Simulation summary

Calculations on Y2SnGe in Amm2, no. 38 (superlattice period 1 + 1) with hybrid DFT (HSE06) yield a ΔH_f of -0.9 eV/atom.

Calculations on KRbInCuCl6 in F-43m, no. 216 (superlattice period 1 + 1) with MACE-MPA-0 (machine-learned potential) yield a ΔH_f of -1.4 eV/atom.

With hybrid DFT (HSE06), we obtain for In4TeS in Cm, no. 8 (superlattice period 1 + 1) (remark: doubtful: it includes the strain energy of another functional's geometry) a ΔH_f of -0.2 eV/atom.

With r2SCAN+rVV10, we obtain for inverse perovskite Sr3SnO (remark: doubtful: it includes the strain energy of another functional's geometry) a ΔH_f of -1.8 eV/atom.

With DFT (r2SCAN), we obtain for Zr2Ta2FeCo in P4212, no. 90 (superlattice period 1 + 1) a ΔH_f of 0.0 eV/atom.

Calculations on HfTiFe8Zn2 in P-4m2, no. 115 (superlattice period 1 + 1) with SevenNet-l3i5 (machine-learned potential) yield a ΔH_f of -0.2 eV/atom.

With DFT (PBEsol), we obtain for TiVB2 in Amm2, no. 38 (superlattice period 3 + 3) a ΔH_f of -0.9 eV/atom.

With r2SCAN+rVV10, we obtain for BaIrS2 in Cmcm, no. 63 a ΔH_f of -1.3 eV/atom.

Calculations on MgHf2In in P4/mmm, no. 123 with DFT (PBEsol) yield a ΔH_f of -0.1 eV/atom.

Calculations on a 2D slab of In2O with r2SCAN+D3(BJ) yield a ΔH_f of -0.7 eV/atom.

With DFT (r2SCAN), we obtain for HfTiV6 in P4mm, no. 99 (superlattice period 1 + 1) a ΔH_f of 0.1 eV/atom.

Calculations on Sc4CoZnGa2 in R-3m, no. 166 with DFT (r2SCAN) (remark: doubtful: it includes the strain energy of another functional's geometry) yield a ΔH_f of -0.6 eV/atom.

With DFT (PBEsol), we obtain for FrCdAs in P-6m2, no. 187 a ΔH_f of -0.3 eV/atom.

Calculations on SrCaGe2O6 in Pmma, no. 51 (superlattice period 2 + 2) with MACE-MPA-0 (machine-learned potential) yield a ΔH_f of -2.3 eV/atom.

Calculations on K2Rh2SeS3 in Cm with DFT-LDA (remark: doubtful: it includes the strain energy of another functional's geometry) yield a ΔH_f of -1.0 eV/atom.

Calculations on InS in Fm-3m, no. 225 with RPA@r2SCAN yield a ΔH_f of -0.6 eV/atom. Measurements on InS (Pnnm) find a formation enthalpy of -32 kcal/mol (298 K).

With RPA@PBEsol, we obtain for CrFeSi2 in Fm-3m, no. 225 (remark: doubtful: it includes the strain energy of another functional's geometry) a ΔH_f of -0.1 eV/atom.

With DFT (r2SCAN), we obtain for CuScS2 in I-42d, no. 122 a ΔH_f of -1.4 eV/atom.

With PET-OMAD-S (machine-learned potential), we obtain for MgAgP in P4/nmm, no. 129 a ΔH_f of -0.3 eV/atom.

With DFT (PBEsol), we obtain for CsBiS2 in R3m, no. 160 a ΔH_f of -0.8 eV/atom.

Calculations on La4MgAgPb2 in P4/mmm, no. 123 (superlattice period 3 + 3) with DFT (r2SCAN) yield a ΔH_f of -0.5 eV/atom.

With DFT (r2SCAN), we obtain for MnV2Mo in Immm, no. 71 a ΔH_f of 0.0 eV/atom.

Calculations on Hf2CuPd in P4mm, no. 99 (superlattice period 1 + 1) with PBEsol+SOC (remark: doubtful: it includes the strain energy of another functional's geometry) yield a ΔH_f of -0.4 eV/atom.

Calculations on Ta2Si3 in C2/m, no. 12 with PET-OMat-S (machine-learned potential) yield a ΔH_f of -0.3 eV/atom.

With hybrid DFT (HSE06), we obtain for Ca2MgH6 in P-3m1, no. 164 a ΔH_f of -0.4 eV/atom.

With MACE-MPA-0 (machine-learned potential), we obtain for HgCdSSe in R3m, no. 160 a ΔH_f of -0.4 eV/atom.

With DFT (r2SCAN), we obtain for La2Rh2Pd2BiSbAs2 in P21/m, no. 11 (superlattice period 2 + 2) a ΔH_f of -1.0 eV/atom.

Calculations on MgIrRuCoC in Pmmm, no. 47 (superlattice period 1 + 1) with DFT (PBEsol) yield a ΔH_f of 0.0 eV/atom.

With revTPSS, we obtain for VCr2 in Fd-3m a ΔH_f of 0.1 eV/atom.

With MACE-MPA-0 (machine-learned potential), we obtain for Pt2AgIn in P4/mmm, no. 123 a ΔH_f of -0.2 eV/atom.

With DFT-LDA, we obtain for Ta3Ti3WIr5 in Cmm2, no. 35 (superlattice period 1 + 1) (remark: doubtful: it includes the strain energy of another functional's geometry) a ΔH_f of -0.6 eV/atom.

Calculations on U2CuAuSn2 in P-6m2, no. 187 (superlattice period 1 + 1) with MACE-MPA-0 (machine-learned potential) yield a ΔH_f of -0.1 eV/atom.